Simulation summary

* strontium bismuth aluminum sulfide Sr2BiAlS5 in Cmc21: r²SCAN 11 component of the elastic stiffness tensor in Voigt notation 106 GPa, 12 component of the elastic stiffness tensor in Voigt notation 30.6 GPa, 13 component of the elastic stiffness tensor in Voigt notation 31.6 GPa, 22 component of the elastic stiffness tensor in Voigt notation 66.7 GPa, 23 component of the elastic stiffness tensor in Voigt notation 38.7 GPa, 33 component of the elastic stiffness tensor in Voigt notation 66.9 GPa
* CuCNH2S2 in P212121: r²SCAN 11 component of the elastic stiffness tensor in Voigt notation 82.3 GPa, 12 component of the elastic stiffness tensor in Voigt notation 18.7 GPa, 13 component of the elastic stiffness tensor in Voigt notation 21.1 GPa, 22 component of the elastic stiffness tensor in Voigt notation 36.4 GPa, 23 component of the elastic stiffness tensor in Voigt notation 18.1 GPa, 33 component of the elastic stiffness tensor in Voigt notation 59.4 GPa
* gallium zirconium molybdenum oxide GaZrMoO6 in P42nm: r2SCAN+U and HSE06 11 component of the elastic stiffness tensor in Voigt notation 295 GPa, 12 component of the elastic stiffness tensor in Voigt notation 193 GPa, 13 component of the elastic stiffness tensor in Voigt notation 165 GPa, 33 component of the elastic stiffness tensor in Voigt notation 402 GPa, 44 component of the elastic stiffness tensor in Voigt notation 99.8 GPa, 66 component of the elastic stiffness tensor in Voigt notation 191 GPa
* barium cobalt ruthenium oxide BaCoRuO6 in P312: r2SCAN+U and HSE06 11 component of the elastic stiffness tensor in Voigt notation 214 GPa, 12 component of the elastic stiffness tensor in Voigt notation 112 GPa, 13 component of the elastic stiffness tensor in Voigt notation 55.7 GPa, 33 component of the elastic stiffness tensor in Voigt notation 113 GPa, 44 component of the elastic stiffness tensor in Voigt notation 33.9 GPa, 15 component of the elastic stiffness tensor in Voigt notation -17.8 GPa
* CoCr2Se3S in Cm: r2SCAN and HSE06 11 component of the elastic stiffness tensor in Voigt notation 105 GPa, 12 component of the elastic stiffness tensor in Voigt notation 27.2 GPa, 13 component of the elastic stiffness tensor in Voigt notation 39.5 GPa, 22 component of the elastic stiffness tensor in Voigt notation 145 GPa, 23 component of the elastic stiffness tensor in Voigt notation 53.8 GPa, 33 component of the elastic stiffness tensor in Voigt notation 130 GPa
* Mg3Si2O5(OH)4 in P31m: r2SCAN+rVV10 and r2SCAN 11 component of the elastic stiffness tensor in Voigt notation 240 GPa, 12 component of the elastic stiffness tensor in Voigt notation 86.8 GPa, 13 component of the elastic stiffness tensor in Voigt notation 17.8 GPa, 33 component of the elastic stiffness tensor in Voigt notation 91.6 GPa, 44 component of the elastic stiffness tensor in Voigt notation 10.5 GPa, 15 component of the elastic stiffness tensor in Voigt notation -2.0 GPa
* Cu2MgSiTe4 in I-42m: r2SCAN+rVV10 and r2SCAN 11 component of the elastic stiffness tensor in Voigt notation 75.2 GPa, 12 component of the elastic stiffness tensor in Voigt notation 47.1 GPa, 13 component of the elastic stiffness tensor in Voigt notation 45.2 GPa, 33 component of the elastic stiffness tensor in Voigt notation 71.2 GPa, 44 component of the elastic stiffness tensor in Voigt notation 30.5 GPa, 66 component of the elastic stiffness tensor in Voigt notation 31.4 GPa
* KBiP2Se6 in P21: r2SCAN+rVV10 and r2SCAN 11 component of the elastic stiffness tensor in Voigt notation 39.2 GPa, 12 component of the elastic stiffness tensor in Voigt notation 13.5 GPa, 13 component of the elastic stiffness tensor in Voigt notation 15.1 GPa, 22 component of the elastic stiffness tensor in Voigt notation 31.1 GPa, 23 component of the elastic stiffness tensor in Voigt notation 17.2 GPa, 33 component of the elastic stiffness tensor in Voigt notation 30.7 GPa